| Compound | Space group | Functional | Remark | Mixing enthalpy with respect to I4/mmm PtZn8 and I4/mmm PtAg8 [meV per atom] |
|---|---|---|---|---|
| PtZn4Ag4 | Cm | HSE06 hybrid DFT | doubtful: the cell and its end members may not have kept one structure | -56.69 |